DFT results

crystal	system	method	remark	result
amorphous mixed oxide of indium, gallium and zinc in the atomic proportions 4:1:1	O atom (neighbours Ga at 1.83 Å (which has 4 O), Zn at 2.02 Å (4 O), In at 2.09 Å (5 O); 2.58 Å from the defect) at an O vacancy (charge +2; the missing O was bonded to 2 In, 1 Ga and 1 Zn; nearest metals Zn at 2.2 Å, Ga at 2.3 Å, In at 2.5 Å, In at 2.5 Å and Ga at 3.2 Å), 1 eV smearing, energy calibration from the experimental ZnO peak position	LAK with a full core hole on r2SCAN geometries	such values missed their lab check; a learned potential made the glass; includes a lasting rearrangement of the glass	oxygen K-edge XAS onset (0.25 Mb cross-section threshold) 531.79 eV; centre of gravity of the oxygen K-edge X-ray absorption spectrum over 528–548 eV 538.17 eV; oxygen K-edge absorption peak energy (1st of 2 peaks) 537.1 eV; O K-edge photoabsorption peak location (no. 2 of 2) 546.3 eV
In-Ga-O in the amorphous phase (In:Ga at. ratio 2:1)	O atom (of those within 4 Å) whose 1s level changes most at an O vacancy (charge +2)	r2SCAN with a full core hole	such values missed their lab check; a learned potential made the glass; some sites aren't minima in HSE06; some sites include a lasting rearrangement of the glass	mean O K-edge absorption onset over 35 sites (cross-section threshold 0.25 Mb, 1 eV broadening, calibrated to the measured ZnO peak) 531.71 eV; onset energy E_onset of the O K absorption edge at 0.25 Mb (smallest of 35 site values, 1 eV broadening, calibrated against the measured ZnO peak) 530.73 eV; 35-site maximum of the O K-shell photoabsorption threshold E_th (0.25 Mb crossing, 1 eV smearing, calibrated to the experimental ZnO peak position) 532.57 eV; 1σ width of the distribution of O K-edge absorption onset energies over 35 sites 0.49 eV; O K-edge XANES onset at 0.25 Mb (mean of the 11 sites with 2 In and 1 Ga nearest neighbours, broadened by 1 eV, energy scale aligned to the measured ZnO peak) 531.59 eV; O K-edge XANES onset at 0.25 Mb (mean of the 7 sites with 2 In and 2 Ga nearest neighbours, broadened by 1 eV, energy scale aligned to the measured ZnO peak) 532.01 eV
In-Zn-O in the amorphous phase (In:Zn at. ratio 1:3)	O atom (neighbours Zn at 1.90 Å (which has 4 O), Zn at 1.95 Å (4 O), Zn at 1.97 Å (4 O), Zn at 2.05 Å (4 O)), pristine, quenched model 7, 1 eV broadening, energies calibrated against the measured ZnO peak	r2SCAN with half a core hole	such values missed their lab check; a learned potential made the glass	oxygen K-edge XAS onset (0.25 Mb cross-section threshold) 532.06 eV; centre of gravity of the oxygen K-edge X-ray absorption spectrum over 528–548 eV 539.01 eV; oxygen K-edge absorption peak energy (1st of 3 peaks) 535.5 eV; O K-edge photoabsorption peak location (no. 2 of 3) 537.3 eV; position of the 3rd of 3 oxygen K-edge X-ray absorption peaks 540.3 eV
amorphous mixed oxide of indium, gallium and zinc in the atomic proportions 1:4:1	O atom (neighbours Ga at 1.80 Å (which has 4 O), In at 2.03 Å (5 O)), pristine, quenched model 2, 1 eV broadening, energies calibrated against the measured ZnO peak	r2SCAN with a full core hole	such values missed their lab check; a learned potential made the glass	oxygen K-edge XAS onset (0.25 Mb cross-section threshold) 531.25 eV; centre of gravity of the oxygen K-edge X-ray absorption spectrum over 528–548 eV 538.32 eV; oxygen K-edge absorption peak energy (1st of 3 peaks) 533.9 eV; O K-edge photoabsorption peak location (no. 2 of 3) 536.4 eV; position of the 3rd of 3 oxygen K-edge X-ray absorption peaks 538.6 eV
amorphous InGaZnO4 with a low mass density of 4.75 g cm⁻³	O atom (neighbours Ga at 1.81 Å (which has 4 O), In at 2.12 Å (6 O), In at 2.15 Å (6 O); 1.58 Å from the defect) at an O vacancy (charge +2; the missing O was bonded to 3 In and 1 Ga; nearest metals In at 2.0 Å, Ga at 2.2 Å, In at 2.4 Å, In at 2.8 Å and Zn at 3.5 Å), 1 eV smearing, energy calibration from the experimental ZnO peak position	r2SCAN with half a core hole	such values missed their lab check; a learned potential made the glass	oxygen K-edge XAS onset (0.25 Mb cross-section threshold) 531.50 eV; centre of gravity of the oxygen K-edge X-ray absorption spectrum over 528–548 eV 538.93 eV; oxygen K-edge absorption peak energy (1st of 2 peaks) 533.5 eV; O K-edge photoabsorption peak location (no. 2 of 2) 540.3 eV
amorphous Ga-Zn oxide (Ga:Zn = 2:1)	O atom (neighbours Ga at 1.84 Å (which has 4 O), Ga at 1.86 Å (4 O), Ga at 1.89 Å (5 O)), defect-free, quenched sample 3, 1 eV broadening, energy scale calibrated to ZnO's measured peak	r2SCAN with a full core hole	such values missed their lab check; a learned potential made the glass	oxygen K-edge XAS onset (0.25 Mb cross-section threshold) 533.34 eV; centre of gravity of the oxygen K-edge X-ray absorption spectrum over 528–548 eV 538.82 eV; O K-edge absorption peak energy (single peak) 537.5 eV
amorphous In-Ga-Zn oxide (In:Ga:Zn = 3:1:2)	O atom (neighbours Zn at 1.96 Å (which has 5 O), In at 2.10 Å (6 O), In at 2.22 Å (6 O)), defect-free, quenched sample 6, 1 eV broadening, energy scale calibrated to ZnO's measured peak	r2SCAN with a full core hole	such values missed their lab check; a learned potential made the glass	oxygen K-edge XAS onset (0.25 Mb cross-section threshold) 531.00 eV; centre of gravity of the oxygen K-edge X-ray absorption spectrum over 528–548 eV 538.45 eV; oxygen K-edge absorption peak energy (1st of 3 peaks) 533.6 eV; O K-edge photoabsorption peak location (no. 2 of 3) 537.7 eV; position of the 3rd of 3 oxygen K-edge X-ray absorption peaks 541.6 eV
In-Zn-O in the amorphous phase (In:Zn at. ratio 1:5)	O atom (neighbours Zn at 1.97 Å (which has 4 O), Zn at 1.99 Å (4 O), Zn at 2.01 Å (4 O), Zn at 2.03 Å (4 O)), pristine, quenched model 3, 1 eV broadening, energies calibrated against the measured ZnO peak	r2SCAN with half a core hole	such values missed their lab check; a learned potential made the glass	oxygen K-edge XAS onset (0.25 Mb cross-section threshold) 531.91 eV; centre of gravity of the oxygen K-edge X-ray absorption spectrum over 528–548 eV 538.75 eV; oxygen K-edge absorption peak energy (1st of 2 peaks) 534.3 eV; O K-edge photoabsorption peak location (no. 2 of 2) 537.9 eV
Ga-Zn-O in the amorphous phase (Ga:Zn at. ratio 1:1)	O atom (neighbours Ga at 1.81 Å (which has 4 O), Ga at 1.81 Å (4 O), Zn at 2.07 Å (4 O); 3.29 Å from the defect) at an O vacancy (charge +2; the missing O was bonded to 2 Ga and 1 Zn; nearest metals Ga at 1.6 Å, Ga at 2.0 Å, Zn at 2.0 Å, Zn at 3.0 Å and Zn at 3.4 Å), 1 eV smearing, energy calibration from the experimental ZnO peak position	r2SCAN with half a core hole	such values missed their lab check; a learned potential made the glass; includes a lasting rearrangement of the glass	oxygen K-edge XAS onset (0.25 Mb cross-section threshold) 532.71 eV; centre of gravity of the oxygen K-edge X-ray absorption spectrum over 528–548 eV 539.46 eV; oxygen K-edge absorption peak energy (1st of 2 peaks) 537.1 eV; O K-edge photoabsorption peak location (no. 2 of 2) 546.3 eV
amorphous mixed oxide of indium, gallium and zinc in the atomic proportions 3:2:1	O atom (neighbours Ga at 1.88 Å (which has 4 O), Zn at 1.97 Å (4 O), In at 2.05 Å (5 O); 2.72 Å from the defect) at an O vacancy (charge 0; the missing O was bonded to 1 In and 2 Ga; nearest metals Ga at 1.5 Å, In at 1.9 Å, Ga at 2.2 Å, Ga at 3.4 Å and Ga at 3.5 Å), 1 eV smearing, energy calibration from the experimental ZnO peak position	LAK with a full core hole on r2SCAN geometries	such values missed their lab check; a learned potential made the glass	oxygen K-edge XAS onset (0.25 Mb cross-section threshold) 531.42 eV; centre of gravity of the oxygen K-edge X-ray absorption spectrum over 528–548 eV 538.62 eV; O K-edge absorption peak energy (single peak) 533.8 eV
In-Ga-O in the amorphous phase (In:Ga at. ratio 1:5)	O atom (neighbours Ga at 1.82 Å (which has 4 O), Ga at 1.89 Å (5 O), Ga at 1.97 Å (6 O)), pristine, quenched model 7, 1 eV broadening, energies calibrated against the measured ZnO peak	r2SCAN with half a core hole	such values missed their lab check; a learned potential made the glass	oxygen K-edge XAS onset (0.25 Mb cross-section threshold) 532.68 eV; centre of gravity of the oxygen K-edge X-ray absorption spectrum over 528–548 eV 539.60 eV; oxygen K-edge absorption peak energy (1st of 3 peaks) 534.7 eV; O K-edge photoabsorption peak location (no. 2 of 3) 536.8 eV; position of the 3rd of 3 oxygen K-edge X-ray absorption peaks 540.5 eV
amorphous In-Zn oxide (In:Zn = 1:2)	O atom (neighbours Zn at 1.94 Å (which has 4 O), In at 2.10 Å (5 O), Zn at 2.15 Å (4 O), Zn at 2.18 Å (5 O), Zn at 2.26 Å (5 O)), defect-free, quenched sample 5, 1 eV broadening, energy scale calibrated to ZnO's measured peak	LAK with a full core hole on r2SCAN geometries	such values missed their lab check; a learned potential made the glass	oxygen K-edge XAS onset (0.25 Mb cross-section threshold) 531.76 eV; centre of gravity of the oxygen K-edge X-ray absorption spectrum over 528–548 eV 538.55 eV; oxygen K-edge absorption peak energy (1st of 3 peaks) 534.4 eV; O K-edge photoabsorption peak location (no. 2 of 3) 537.7 eV; position of the 3rd of 3 oxygen K-edge X-ray absorption peaks 541.2 eV
In-Ga-O in the amorphous phase (In:Ga at. ratio 1:2)	O atom (neighbours Ga at 1.83 Å (which has 5 O), Ga at 1.93 Å (5 O), In at 2.16 Å (6 O)), pristine, quenched model 6, 1 eV broadening, energies calibrated against the measured ZnO peak	r2SCAN with a full core hole	such values missed their lab check; a learned potential made the glass	oxygen K-edge XAS onset (0.25 Mb cross-section threshold) 532.44 eV; centre of gravity of the oxygen K-edge X-ray absorption spectrum over 528–548 eV 538.85 eV; oxygen K-edge absorption peak energy (1st of 4 peaks) 534.3 eV; O K-edge photoabsorption peak location (no. 2 of 4) 535.7 eV; position of the 3rd of 4 oxygen K-edge X-ray absorption peaks 538.9 eV; O K-edge XANES peak energy (peak 4 of 4) 543.4 eV
amorphous mixed oxide of indium, gallium and zinc in the atomic proportions 3:1:1	O atom (of those within 4 Å) whose 1s level changes most at an O vacancy (charge 0)	LAK with a full core hole on r2SCAN geometries	such values missed their lab check; a learned potential made the glass; some sites may ionize in a larger cell; some sites aren't minima in HSE06; some sites include a lasting rearrangement of the glass	mean O K-edge NEXAFS onset of the 6 sites having 3 In as bonded neighbours (threshold of 0.25 Mb, spectra broadened by 1 eV and calibrated to the experimental peak of ZnO) 530.60 eV; O K-edge XANES onset at 0.25 Mb (mean of the 4 sites with 3 In and 1 Ga nearest neighbours, broadened by 1 eV, energy scale aligned to the measured ZnO peak) 531.70 eV; O K-edge onset for O bonded to 1 In + 1 Ga + 2 Zn (σ = 0.25 Mb, 1 eV broadening, calibrated to expt. ZnO peak, avg. of 3 sites) 532.01 eV; spectral center of mass of the oxygen K-edge XAS within 528–548 eV, after 1 eV broadening and alignment to the measured ZnO peak, mean over 31 sites 538.39 eV; O K-edge XANES centroid energy (min. of 31 sites, range 528–548 eV, broadening 1 eV, calibrated to the expt. ZnO peak) 537.83 eV; max E_centroid across 31 sites for O K-edge XAS (528–548 eV, 1 eV broadening, calibrated on the measured ZnO peak) 538.85 eV
In-Zn-O in the amorphous phase (In:Zn at. ratio 1:1)	O atom (neighbours Zn at 1.84 Å (which has 4 O), Zn at 1.90 Å (4 O), In at 2.09 Å (5 O)), pristine, quenched model 5, 1 eV broadening, energies calibrated against the measured ZnO peak	LAK with a full core hole on r2SCAN geometries	such values missed their lab check; a learned potential made the glass	oxygen K-edge XAS onset (0.25 Mb cross-section threshold) 531.18 eV; centre of gravity of the oxygen K-edge X-ray absorption spectrum over 528–548 eV 538.39 eV; oxygen K-edge absorption peak energy (1st of 4 peaks) 533.5 eV; O K-edge photoabsorption peak location (no. 2 of 4) 537.2 eV; position of the 3rd of 4 oxygen K-edge X-ray absorption peaks 541.2 eV; O K-edge XANES peak energy (peak 4 of 4) 546.3 eV
Ga-Zn-O in the amorphous phase (Ga:Zn at. ratio 1:5)	O atom (of a hydroxyl; neighbours Zn at 1.97 Å (which has 4 O), Zn at 2.04 Å (4 O), Zn at 2.12 Å (5 O); H at 0.987 Å; 0.99 Å from the defect) at interstitial H (charge +1; as a hydroxyl; nearest metals Zn at 2.4 Å, Zn at 2.4 Å, Zn at 2.5 Å, Zn at 2.5 Å and Zn at 2.7 Å), 1 eV smearing, energy calibration from the experimental ZnO peak position	LAK with a full core hole on r2SCAN geometries	such values missed their lab check; a learned potential made the glass	oxygen K-edge XAS onset (0.25 Mb cross-section threshold) 533.74 eV; centre of gravity of the oxygen K-edge X-ray absorption spectrum over 528–548 eV 539.41 eV; oxygen K-edge absorption peak energy (1st of 2 peaks) 538.1 eV; O K-edge photoabsorption peak location (no. 2 of 2) 543.5 eV
amorphous In-Ga-Zn oxide (In:Ga:Zn = 1:1:2)	O atom (of a hydroxyl; neighbours Zn at 2.05 Å (which has 5 O), Zn at 2.06 Å (4 O), In at 2.37 Å (5 O); H at 0.966 Å; 0.97 Å from the defect) at interstitial H (charge +1; as a hydroxyl; nearest metals Zn at 2.5 Å, Zn at 2.6 Å, In at 2.8 Å, Zn at 2.8 Å and Zn at 2.9 Å), 1 eV broadening, energy scale calibrated to ZnO's measured peak	r2SCAN with a full core hole	such values missed their lab check; a learned potential made the glass	oxygen K-edge XAS onset (0.25 Mb cross-section threshold) 532.99 eV; centre of gravity of the oxygen K-edge X-ray absorption spectrum over 528–548 eV 539.12 eV; oxygen K-edge absorption peak energy (1st of 3 peaks) 534.7 eV; O K-edge photoabsorption peak location (no. 2 of 3) 539.0 eV; position of the 3rd of 3 oxygen K-edge X-ray absorption peaks 546.6 eV
In-Zn-O in the amorphous phase (In:Zn at. ratio 2:1)	O atom (neighbours In at 2.05 Å (which has 4 O), In at 2.16 Å (6 O), In at 2.38 Å (6 O), In at 2.41 Å (6 O); 1.82 Å from the defect) at an O vacancy (charge +2; the missing O was bonded to 3 In; nearest metals In at 2.2 Å, In at 2.4 Å, In at 2.6 Å, In at 3.2 Å and Zn at 3.3 Å), 1 eV smearing, energy calibration from the experimental ZnO peak position	LAK with a full core hole on r2SCAN geometries	such values missed their lab check; a learned potential made the glass	oxygen K-edge XAS onset (0.25 Mb cross-section threshold) 531.11 eV; centre of gravity of the oxygen K-edge X-ray absorption spectrum over 528–548 eV 538.10 eV; oxygen K-edge absorption peak energy (1st of 2 peaks) 533.5 eV; O K-edge photoabsorption peak location (no. 2 of 2) 537.3 eV
amorphous mixed oxide of indium, gallium and zinc in the atomic proportions 4:2:3	O atom (neighbours Zn at 1.96 Å (which has 4 O), In at 2.02 Å (5 O), In at 2.08 Å (5 O)), pristine, quenched model 5, 1 eV broadening, energies calibrated against the measured ZnO peak	LAK with a full core hole on r2SCAN geometries	such values missed their lab check; a learned potential made the glass	oxygen K-edge XAS onset (0.25 Mb cross-section threshold) 530.84 eV; centre of gravity of the oxygen K-edge X-ray absorption spectrum over 528–548 eV 538.46 eV; oxygen K-edge absorption peak energy (1st of 4 peaks) 532.7 eV; O K-edge photoabsorption peak location (no. 2 of 4) 534.8 eV; position of the 3rd of 4 oxygen K-edge X-ray absorption peaks 537.4 eV; O K-edge XANES peak energy (peak 4 of 4) 540.5 eV
amorphous mixed oxide of indium, gallium and zinc in the atomic proportions 2:1:3	O atom (of a hydroxyl; neighbours Zn at 1.99 Å (which has 4 O), Zn at 2.13 Å (4 O), Zn at 2.16 Å (5 O); H at 0.987 Å; 0.99 Å from the defect) at interstitial H (charge +1; as a hydroxyl; nearest metals Zn at 2.3 Å, Zn at 2.5 Å, Zn at 2.5 Å, Zn at 2.6 Å and Ga at 2.8 Å), 1 eV smearing, energy calibration from the experimental ZnO peak position	LAK with a full core hole on r2SCAN geometries	such values missed their lab check; a learned potential made the glass	oxygen K-edge XAS onset (0.25 Mb cross-section threshold) 533.68 eV; centre of gravity of the oxygen K-edge X-ray absorption spectrum over 528–548 eV 539.19 eV; oxygen K-edge absorption peak energy (1st of 2 peaks) 536.0 eV; O K-edge photoabsorption peak location (no. 2 of 2) 539.2 eV
amorphous mixed oxide of indium, gallium and zinc in the atomic proportions 2:3:1	O atom (neighbours Ga at 1.81 Å (which has 5 O), Ga at 1.83 Å (5 O), In at 2.09 Å (6 O)), pristine, quenched model 6, 1 eV broadening, energies calibrated against the measured ZnO peak	r2SCAN with a full core hole	such values missed their lab check; a learned potential made the glass	oxygen K-edge XAS onset (0.25 Mb cross-section threshold) 532.35 eV; centre of gravity of the oxygen K-edge X-ray absorption spectrum over 528–548 eV 539.32 eV; oxygen K-edge absorption peak energy (1st of 3 peaks) 534.1 eV; O K-edge photoabsorption peak location (no. 2 of 3) 539.2 eV; position of the 3rd of 3 oxygen K-edge X-ray absorption peaks 541.8 eV
amorphous mixed oxide of indium, gallium and zinc in the atomic proportions 1:2:1	O atom (neighbours Ga at 1.79 Å (which has 3 O), Ga at 1.87 Å (4 O), Zn at 2.01 Å (4 O); 3.62 Å from the defect) at an O vacancy (charge +2; the missing O was bonded to 1 In, 1 Ga and 1 Zn; nearest metals In at 2.1 Å, Zn at 2.3 Å, Ga at 2.6 Å, Ga at 3.7 Å and Ga at 3.9 Å), 1 eV smearing, energy calibration from the experimental ZnO peak position	r2SCAN with half a core hole	such values missed their lab check; a learned potential made the glass	oxygen K-edge XAS onset (0.25 Mb cross-section threshold) 532.08 eV; centre of gravity of the oxygen K-edge X-ray absorption spectrum over 528–548 eV 539.23 eV; oxygen K-edge absorption peak energy (1st of 4 peaks) 534.5 eV; O K-edge photoabsorption peak location (no. 2 of 4) 535.6 eV; position of the 3rd of 4 oxygen K-edge X-ray absorption peaks 538.2 eV; O K-edge XANES peak energy (peak 4 of 4) 541.8 eV
Ga-Zn-O in the amorphous phase (Ga:Zn at. ratio 1:2)	O atom (neighbours Zn at 1.94 Å (which has 4 O), Zn at 1.95 Å (4 O), Zn at 1.96 Å (4 O), Zn at 2.10 Å (5 O)), pristine, quenched model 3, 1 eV broadening, energies calibrated against the measured ZnO peak	r2SCAN with a full core hole	such values missed their lab check; a learned potential made the glass	oxygen K-edge XAS onset (0.25 Mb cross-section threshold) 532.05 eV; centre of gravity of the oxygen K-edge X-ray absorption spectrum over 528–548 eV 538.57 eV; oxygen K-edge absorption peak energy (1st of 2 peaks) 536.8 eV; O K-edge photoabsorption peak location (no. 2 of 2) 546.0 eV
amorphous mixed oxide of indium, gallium and zinc in the atomic proportions 5:1:6	O atom (neighbours Zn at 2.01 Å (which has 4 O), In at 2.09 Å (4 O), In at 2.24 Å (5 O), In at 2.28 Å (6 O); 2.61 Å from the defect) at an O vacancy (charge 0; the missing O was bonded to 3 In and 1 Zn; nearest metals Zn at 1.6 Å, In at 2.1 Å, In at 2.3 Å, In at 2.8 Å and In at 2.9 Å), 1 eV smearing, energy calibration from the experimental ZnO peak position	r2SCAN with a full core hole	such values missed their lab check; a learned potential made the glass	oxygen K-edge XAS onset (0.25 Mb cross-section threshold) 531.39 eV; centre of gravity of the oxygen K-edge X-ray absorption spectrum over 528–548 eV 538.28 eV; oxygen K-edge absorption peak energy (1st of 4 peaks) 533.6 eV; O K-edge photoabsorption peak location (no. 2 of 4) 536.1 eV; position of the 3rd of 4 oxygen K-edge X-ray absorption peaks 541.2 eV; O K-edge XANES peak energy (peak 4 of 4) 543.5 eV